Computed values

MoGeSi (#107), (110) surface, 7.0 Å slab by PBE => surface energy γ 1.88 J m-2
Ti2AgCu (#99), (110) surface, 6.7 Å slab by PBE (remark: doubtful: it includes the strain energy of another functional's geometry) => surface energy γ 1.68 J m-2
zinc-blende FeN (F-43m), (110) surface, 10.3 Å film by r2SCAN (remark: doubtful) => surface energy γ 1.83 J m-2
NbS2 (P42/mnm), (100) surface, 6.0 Å film by LDA (remark: doubtful: it includes the strain energy of another functional's geometry) => surface energy γ 0.06 J m-2
akimotoite (MgSiO3), (10-11) surface, 7.8 Å slab by LDA => surface energy γ 2.04 J m-2
Mo5As4 (#87), (110) surface, 6.8 Å slab by PBEsol => surface energy γ 1.29 J m-2
MoCr2Ge6 (#21), (001) surface, 13.4 Å slab by r2SCAN (remark: doubtful) => surface energy γ 1.25 J m-2
AlSc2N3 (#139), (001) surface, 19.6 Å slab by r2SCAN+rVV10 (remark: doubtful: it includes the strain energy of another functional's geometry) => surface energy γ 1.32 J m-2
WMo5 (#12), (100) surface, 7.7 Å slab by rev-vdW-DF2 (remark: doubtful: it includes the strain energy of another functional's geometry) => surface energy γ 3.45 J m-2
Li (Fm-3m), (001) surface, 19.4 Å film by WC (remark: doubtful: it includes the strain energy of another functional's geometry) => surface energy γ 0.50 J m-2
RuIr (#187), (11-20) surface, 5.4 Å slab by PBEsol => surface energy γ 3.69 J m-2
In2GaAs3 (P3m1), (11-20) surface, 8.4 Å film by SevenNet-l3i5 (machine-learned potential) => surface energy γ 0.42 J m-2
InAlS3 (#161), (11-20) surface, 12.7 Å slab by LDA (remark: doubtful: it includes the strain energy of another functional's geometry) => surface energy γ 0.75 J m-2
O3-type NaCrS2 (#166), (11-20) surface, 3.5 Å slab by SevenNet-l3i5 (machine-learned potential) => surface energy γ 0.44 J m-2
Ti4NbN5 (#71), (001) surface, 22.6 Å slab by PBEsol => surface energy γ 2.85 J m-2
Al3InP2Sb2 (Cm), (010) surface, 6.3 Å film by r2SCAN (remark: doubtful: it includes the strain energy of another functional's geometry) => surface energy γ 0.73 J m-2
MgZn3O4 (#38), (010) surface, 4.0 Å slab by rigid-ion Morse (force field) => surface energy γ 3.05 J m-2
GaAl3PAs3 (#160), (11-20) surface, 8.0 Å slab by PBE+D3(BJ) (remark: doubtful: it includes the strain energy of another functional's geometry) => surface energy γ 0.98 J m-2
MnFePdNi (#40), (100) surface, 8.6 Å slab by PET-OMat-S (machine-learned potential) => surface energy γ 1.58 J m-2
MgAg2 (#71), (001) surface, 4.4 Å slab by r2SCAN (remark: doubtful: it includes the strain energy of another functional's geometry) => surface energy γ 1.12 J m-2
AlB3N2P2 (#8), (010) surface, 6.1 Å slab by r2SCAN => surface energy γ 0.64 J m-2
Pb3SnSeTe3 (#123), (110) surface, 12.9 Å slab by SevenNet-0 (machine-learned potential) => surface energy γ 0.11 J m-2
ZrTiSiGe (#11), (010) surface, 3.7 Å slab by PET-MAD-S 1.6 (machine-learned potential) => surface energy γ 1.73 J m-2
FePtSi2 (#4), (001) surface, 9.4 Å slab by PET-OMat-S (machine-learned potential) => surface energy γ 1.35 J m-2